First-principles data

UWO6(01-12) surface [#148]; r²SCAN+rVV10; semilocal ionisation energy 8.95 eV; semilocal electron affinity 6.93 eV